DFT results

ScIn2 [#65], (131) surface | RPBE | H adsorption energy (RPBE) -0.48 eV
MnCo5 [#189], (0001) surface | RPBE | H adsorption energy (RPBE) -0.46 eV | S adsorption energy (RPBE) -1.935 eV | hydrogen adsorption energy minus sulfur adsorption energy calculated with the RPBE functional 1.47 eV
W2AlSi3 [#99], (001) surface | RPBE | H adsorption energy (RPBE) -0.56 eV | Cl adsorption energy (RPBE) -1.94 eV | hydrogen adsorption energy minus chlorine adsorption energy calculated with the RPBE functional 1.38 eV
Pd5TlAs [#123], (001) surface | RPBE | H adsorption energy (RPBE) -0.18 eV
Ni2Ir [#71], (110) surface, slab: large | RPBE | H adsorption energy (RPBE) -0.43 eV | S adsorption energy (RPBE) -1.67 eV | hydrogen adsorption energy minus sulfur adsorption energy calculated with the RPBE functional 1.24 eV
La5RuTe4 [#87], (001) surface | RPBE | H adsorption energy (RPBE) -0.77 eV
V11Ge8 [#62], (100) surface | RPBE | H adsorption energy (RPBE) -0.74 eV | S adsorption energy (RPBE) -2.39 eV | hydrogen adsorption energy minus sulfur adsorption energy calculated with the RPBE functional 1.65 eV
Ac5SnTe4 [#87], (001) surface | RPBE | H adsorption energy (RPBE) 0.26 eV | DFT-RPBE OH adsorption energy -1.34 eV | ΔE(*H) − ΔE(*OH) (GGA-RPBE) 1.60 eV
Fe2NiB [#82], (110) surface | RPBE | H adsorption energy (RPBE) -0.472 eV
MgRuB [#70] | RPBE (remark: −0.84 eV on another face) | H adsorption energy (RPBE) -0.638 eV
La4Mg [#139], (001) surface | RPBE (remark: relaxed again to a volume 10% larger than its try's) | H adsorption energy (RPBE) -0.59 eV
PrCuGe [#187], (10-11) surface | RPBE | H adsorption energy (RPBE) -0.74 eV | S adsorption energy (RPBE) -2.19 eV | hydrogen adsorption energy minus sulfur adsorption energy calculated with the RPBE functional 1.45 eV
MnPd2 [#62], (210) surface | RPBE | H adsorption energy (RPBE) -0.31 eV | N adsorption energy (RPBE) 0.52 eV | hydrogen adsorption energy minus nitrogen adsorption energy calculated with the RPBE functional -0.823 eV
W2Ni21B6 [#225], (111) surface | RPBE | H adsorption energy (RPBE) -0.60 eV | DFT-RPBE CH3 adsorption energy 0.79 eV | ΔE(*H) − ΔE(*CH3) (GGA-RPBE) -1.39 eV
LaNiBiO [#129], (102) surface | RPBE | H adsorption energy (RPBE) 0.16 eV | S adsorption energy (RPBE) -1.007 eV | hydrogen adsorption energy minus sulfur adsorption energy calculated with the RPBE functional 1.17 eV
Fe6CoGe [#166], (11-20) surface, slab: large | RPBE | H adsorption energy (RPBE) -0.61 eV | DFT-RPBE CH3 adsorption energy 0.56 eV | ΔE(*H) − ΔE(*CH3) (GGA-RPBE) -1.18 eV